Calculated properties

Compound	Symmetry	Case	Method	Remark	Result
wurtzite AlN	P63mc	As on Al's site, in its lowest form at each charge	DD-r²SCAN	not checked against measurements	lowest principal value of the elastic dipole (positive if it expands the crystal) (charge +2, Fermi level at the valence band top) -6.5 eV; middle principal value of the elastic dipole (positive if it expands the crystal) (charge +2, Fermi level at the valence band top) -6.5 eV; highest principal value of the elastic dipole (positive if it expands the crystal) (charge +2, Fermi level at the valence band top) 12.9 eV
wurtzite GaN	P6₃mc	yttrium substitutional on gallium, minimum-energy configuration at every charge state	r2SCAN meta-GGA	not checked against measurements	lowest principal value of the elastic dipole (positive if it expands the crystal) (charge 0) 11.2 eV; middle principal value of the elastic dipole (positive if it expands the crystal) (charge 0) 15.3 eV; highest principal value of the elastic dipole (positive if it expands the crystal) (charge 0) 15.3 eV
monoclinic ZrO₂	-	complex of a native oxygen interstitial and interstitial hydrogen, minimum-energy configuration at every charge state	HSE06 hybrid DFT	not checked against measurements	lowest principal value of the elastic dipole (positive if it expands the crystal) (charge +1, Fermi level at the valence band top) 1.5 eV; middle principal value of the elastic dipole (positive if it expands the crystal) (charge +1, Fermi level at the valence band top) 5.5 eV; highest principal value of the elastic dipole (positive if it expands the crystal) (charge +1, Fermi level at the valence band top) 8.9 eV
bixbyite Y₂O₃	-	complex of a nitrogen substitutional on oxygen and a fluorine substitutional on oxygen, minimum-energy configuration at every charge state	HSE06 hybrid DFT	the supercell may bias an open shell's anisotropy; not checked against measurements	lowest principal value of the elastic dipole (positive if it expands the crystal) (charge +1, Fermi level at the valence band top) 2.2 eV; middle principal value of the elastic dipole (positive if it expands the crystal) (charge +1, Fermi level at the valence band top) 3.8 eV; highest principal value of the elastic dipole (positive if it expands the crystal) (charge +1, Fermi level at the valence band top) 5.7 eV
diamond-cubic Ge	Fd-3m	P on Ge's site next to P on Ge's site, in its lowest form at each charge	HSE06 hybrid DFT	the pair may not be bound	lowest principal value of the elastic dipole (positive if it expands the crystal) (charge +1, Fermi level at the valence band top) -5.4 eV; middle principal value of the elastic dipole (positive if it expands the crystal) (charge +1, Fermi level at the valence band top) -5.4 eV; highest principal value of the elastic dipole (positive if it expands the crystal) (charge +1, Fermi level at the valence band top) 5.1 eV
zinc-blende GaAs	F-43m	interstitial H next to interstitial H, in its lowest form at each charge	HSE06 hybrid DFT	-	lowest principal value of the elastic dipole (positive if it expands the crystal) (charge 0) 2.2 eV; middle principal value of the elastic dipole (positive if it expands the crystal) (charge 0) 2.8 eV; highest principal value of the elastic dipole (positive if it expands the crystal) (charge 0) 2.8 eV
bixbyite In2O3	Ia-3	Bi on In's site, in its lowest form at each charge	DD-r²SCAN	the supercell may bias an open shell's anisotropy; not checked against measurements	lowest principal value of the elastic dipole (positive if it expands the crystal) (charge +1, Fermi level at the valence band top) 6.5 eV; middle principal value of the elastic dipole (positive if it expands the crystal) (charge +1, Fermi level at the valence band top) 7.1 eV; highest principal value of the elastic dipole (positive if it expands the crystal) (charge +1, Fermi level at the valence band top) 7.4 eV
4H-SiC	-	mercury substitutional on silicon, minimum-energy configuration at every charge state	HSE06 hybrid DFT	not checked against measurements	lowest principal value of the elastic dipole (positive if it expands the crystal) (charge -1, Fermi level at the valence band top) 10.2 eV; middle principal value of the elastic dipole (positive if it expands the crystal) (charge -1, Fermi level at the valence band top) 17.2 eV; highest principal value of the elastic dipole (positive if it expands the crystal) (charge -1, Fermi level at the valence band top) 22.1 eV
diamond cubic Si	-	complex of interstitial carbon and a substitutional tin dopant, minimum-energy configuration at every charge state	HSE06 hybrid DFT	-	lowest principal value of the elastic dipole (positive if it expands the crystal) (charge +1, Fermi level at the valence band top) 1.2 eV; middle principal value of the elastic dipole (positive if it expands the crystal) (charge +1, Fermi level at the valence band top) 13.7 eV; highest principal value of the elastic dipole (positive if it expands the crystal) (charge +1, Fermi level at the valence band top) 22.5 eV
alpha-Al₂O₃	R3̄c	oxygen divacancy, minimum-energy configuration at every charge state	HSE06 hybrid DFT	the supercell may bias an open shell's anisotropy; not checked against measurements	lowest principal value of the elastic dipole (positive if it expands the crystal) (charge +1, Fermi level at the valence band top) -5.4 eV; middle principal value of the elastic dipole (positive if it expands the crystal) (charge +1, Fermi level at the valence band top) -1.8 eV; highest principal value of the elastic dipole (positive if it expands the crystal) (charge +1, Fermi level at the valence band top) 6.5 eV
β-Ga2O3	C2/m	Al on Ga's site, in its lowest form at each charge	HSE06 hybrid DFT	not checked against measurements	lowest principal value of the elastic dipole (positive if it expands the crystal) (charge 0) -4.6 eV; middle principal value of the elastic dipole (positive if it expands the crystal) (charge 0) -4.1 eV; highest principal value of the elastic dipole (positive if it expands the crystal) (charge 0) -3.3 eV
c-BN	-	boron-site vacancy, minimum-energy configuration at every charge state	r2SCAN meta-GGA	not checked against measurements	lowest principal value of the elastic dipole (positive if it expands the crystal) (charge -2, Fermi level at the valence band top) 0.1 eV; middle principal value of the elastic dipole (positive if it expands the crystal) (charge -2, Fermi level at the valence band top) 9.1 eV; highest principal value of the elastic dipole (positive if it expands the crystal) (charge -2, Fermi level at the valence band top) 9.1 eV
beta-Si₃N₄	P6₃/m	germanium substitutional on nitrogen, minimum-energy configuration at every charge state	r2SCAN meta-GGA	not checked against measurements	lowest principal value of the elastic dipole (positive if it expands the crystal) (charge +3, Fermi level at the valence band top) -8.7 eV; middle principal value of the elastic dipole (positive if it expands the crystal) (charge +3, Fermi level at the valence band top) 8.2 eV; highest principal value of the elastic dipole (positive if it expands the crystal) (charge +3, Fermi level at the valence band top) 18.5 eV
diamond (C)	-	boron–vacancy pair, minimum-energy configuration at every charge state	r2SCAN meta-GGA	-	lowest principal value of the elastic dipole (positive if it expands the crystal) (charge 0) -2.4 eV; middle principal value of the elastic dipole (positive if it expands the crystal) (charge 0) 3.3 eV; highest principal value of the elastic dipole (positive if it expands the crystal) (charge 0) 12.5 eV
wurtzite ZnO	P6₃mc	nickel substitutional on zinc, minimum-energy configuration at every charge state	HSE06 hybrid DFT	not checked against measurements	lowest principal value of the elastic dipole (positive if it expands the crystal) (charge +1, Fermi level at the valence band top) -0.5 eV; middle principal value of the elastic dipole (positive if it expands the crystal) (charge +1, Fermi level at the valence band top) 0.6 eV; highest principal value of the elastic dipole (positive if it expands the crystal) (charge +1, Fermi level at the valence band top) 0.6 eV
MnP-type NiSi	Pnma	interstitial C, in the lowest form on its migration path	DFT (PBEsol)	a rival form or path lies close; not checked against measurements	lowest principal value of the elastic dipole (positive if it expands the crystal) 3.7 eV; middle principal value of the elastic dipole (positive if it expands the crystal) 8.8 eV; highest principal value of the elastic dipole (positive if it expands the crystal) 19.2 eV
zinc blende GaP	F4̄3m	complex of interstitial hydrogen and a nitrogen substitutional on phosphorus, minimum-energy configuration at every charge state	DD-r²SCAN	not checked against measurements	lowest principal value of the elastic dipole (positive if it expands the crystal) (charge -1, Fermi level at the valence band top) -11.7 eV; middle principal value of the elastic dipole (positive if it expands the crystal) (charge -1, Fermi level at the valence band top) -10.1 eV; highest principal value of the elastic dipole (positive if it expands the crystal) (charge -1, Fermi level at the valence band top) -9.7 eV
monoclinic InGaZnO₄	P2/m	complex of a gallium-site vacancy and a hafnium substitutional on indium, ordered cations, ground-state configuration in each charge state	HSE06 hybrid DFT	not checked against measurements	lowest principal value of the elastic dipole (positive if it expands the crystal) (charge -2, Fermi level at the valence band top) -3.6 eV; middle principal value of the elastic dipole (positive if it expands the crystal) (charge -2, Fermi level at the valence band top) 5.7 eV; highest principal value of the elastic dipole (positive if it expands the crystal) (charge -2, Fermi level at the valence band top) 12.7 eV
α-Ti	P6₃/mmc	interstitial nitrogen, ground-state configuration along the migration path	DFT (PBEsol)	this method missed its lab check	lowest principal value of the elastic dipole (positive if it expands the crystal) 3.1 eV; middle principal value of the elastic dipole (positive if it expands the crystal) 3.1 eV; highest principal value of the elastic dipole (positive if it expands the crystal) 4.6 eV
α-quartz SiO₂	-	complex of a native oxygen interstitial and a carbon substitutional on silicon, minimum-energy configuration at every charge state	r2SCAN meta-GGA	the supercell may bias an open shell's anisotropy; not checked against measurements	lowest principal value of the elastic dipole (positive if it expands the crystal) (charge +1, Fermi level at the valence band top) -8.6 eV; middle principal value of the elastic dipole (positive if it expands the crystal) (charge +1, Fermi level at the valence band top) -3.2 eV; highest principal value of the elastic dipole (positive if it expands the crystal) (charge +1, Fermi level at the valence band top) 8.0 eV
A-type La₂O₃	-	complex of an oxygen-site vacancy and a germanium substitutional on lanthanum, minimum-energy configuration at every charge state	HSE06 hybrid DFT	not checked against measurements	lowest principal value of the elastic dipole (positive if it expands the crystal) (charge +1, Fermi level at the valence band top) -6.8 eV; middle principal value of the elastic dipole (positive if it expands the crystal) (charge +1, Fermi level at the valence band top) -5.2 eV; highest principal value of the elastic dipole (positive if it expands the crystal) (charge +1, Fermi level at the valence band top) 5.4 eV
fcc Cu	-	platinum–vacancy pair, ground-state configuration along the migration path	RPBE	the same calculation in PBEsol missed its lab check	lowest principal value of the elastic dipole (positive if it expands the crystal) -0.3 eV; middle principal value of the elastic dipole (positive if it expands the crystal) 0.1 eV; highest principal value of the elastic dipole (positive if it expands the crystal) 0.3 eV
tetragonal GeO₂	-	complex of a germanium-site vacancy and an arsenic substitutional on germanium, minimum-energy configuration at every charge state	DD-r²SCAN	the supercell may bias an open shell's anisotropy; not checked against measurements	lowest principal value of the elastic dipole (positive if it expands the crystal) (charge -2, Fermi level at the valence band top) 0.0 eV; middle principal value of the elastic dipole (positive if it expands the crystal) (charge -2, Fermi level at the valence band top) 8.2 eV; highest principal value of the elastic dipole (positive if it expands the crystal) (charge -2, Fermi level at the valence band top) 10.0 eV
rutile SnO₂	P4₂/mnm	indium substitutional on tin, minimum-energy configuration at every charge state	DD-r²SCAN	the supercell may bias an open shell's anisotropy; not checked against measurements	lowest principal value of the elastic dipole (positive if it expands the crystal) (charge +1, Fermi level at the valence band top) -0.5 eV; middle principal value of the elastic dipole (positive if it expands the crystal) (charge +1, Fermi level at the valence band top) 11.1 eV; highest principal value of the elastic dipole (positive if it expands the crystal) (charge +1, Fermi level at the valence band top) 18.7 eV
Si2N2O	Cmc21	interstitial Mn, in the lowest form on its migration path	HSE06 hybrid DFT	the supercell may bias an open shell's anisotropy; not checked against measurements	lowest principal value of the elastic dipole (positive if it expands the crystal) (charge +2, Fermi level at the valence band top) -9.3 eV; middle principal value of the elastic dipole (positive if it expands the crystal) (charge +2, Fermi level at the valence band top) -8.4 eV; highest principal value of the elastic dipole (positive if it expands the crystal) (charge +2, Fermi level at the valence band top) -5.9 eV
CaF2	Fm-3m	interstitial F next to interstitial H, in its lowest form at each charge	HSE06 hybrid DFT	not checked against measurements	lowest principal value of the elastic dipole (positive if it expands the crystal) (charge 0) 3.2 eV; middle principal value of the elastic dipole (positive if it expands the crystal) (charge 0) 6.5 eV; highest principal value of the elastic dipole (positive if it expands the crystal) (charge 0) 6.5 eV
anatase TiO₂	I4₁/amd	iron substitutional on titanium, minimum-energy configuration at every charge state	r2SCAN meta-GGA	the supercell may bias an open shell's anisotropy; not checked against measurements	lowest principal value of the elastic dipole (positive if it expands the crystal) (charge -2, Fermi level at the valence band top) -0.4 eV; middle principal value of the elastic dipole (positive if it expands the crystal) (charge -2, Fermi level at the valence band top) 8.3 eV; highest principal value of the elastic dipole (positive if it expands the crystal) (charge -2, Fermi level at the valence band top) 8.3 eV
monoclinic HfO₂	P2₁/c	interstitial fluorine, minimum-energy configuration at every charge state	DD-r²SCAN	not checked against measurements	lowest principal value of the elastic dipole (positive if it expands the crystal) (charge -1, Fermi level at the valence band top) 1.2 eV; middle principal value of the elastic dipole (positive if it expands the crystal) (charge -1, Fermi level at the valence band top) 4.4 eV; highest principal value of the elastic dipole (positive if it expands the crystal) (charge -1, Fermi level at the valence band top) 7.7 eV
tetragonal ZrSiO₄	I4₁/amd	zirconium-site vacancy, minimum-energy configuration at every charge state	DD-r²SCAN	a doubtful state; not checked against measurements	lowest principal value of the elastic dipole (positive if it expands the crystal) (charge -4, Fermi level at the valence band top) 16.9 eV; middle principal value of the elastic dipole (positive if it expands the crystal) (charge -4, Fermi level at the valence band top) 16.9 eV; highest principal value of the elastic dipole (positive if it expands the crystal) (charge -4, Fermi level at the valence band top) 27.9 eV
zircon-type HfSiO₄	-	tin substitutional on hafnium, minimum-energy configuration at every charge state	r2SCAN meta-GGA	not checked against measurements	lowest principal value of the elastic dipole (positive if it expands the crystal) (charge -2, Fermi level at the valence band top) 26.5 eV; middle principal value of the elastic dipole (positive if it expands the crystal) (charge -2, Fermi level at the valence band top) 26.5 eV; highest principal value of the elastic dipole (positive if it expands the crystal) (charge -2, Fermi level at the valence band top) 29.3 eV
hcp Ru	P63/mmc	Cd on Ru's site	DFT (PBEsol)	this method missed its lab check	lowest principal value of the elastic dipole (positive if it expands the crystal) 8.7 eV; middle principal value of the elastic dipole (positive if it expands the crystal) 8.7 eV; highest principal value of the elastic dipole (positive if it expands the crystal) 13.0 eV
monoclinic ordered Hf₀.₅Zr₀.₅O₂	Pc	complex of interstitial hydrogen and a silicon substitutional on hafnium, ordered phase of the alloy, minimum-energy defect configuration at each q	HSE06 hybrid DFT	not checked against measurements	lowest principal value of the elastic dipole (positive if it expands the crystal) (charge +1, Fermi level at the valence band top) -12.7 eV; middle principal value of the elastic dipole (positive if it expands the crystal) (charge +1, Fermi level at the valence band top) -3.7 eV; highest principal value of the elastic dipole (positive if it expands the crystal) (charge +1, Fermi level at the valence band top) 10.0 eV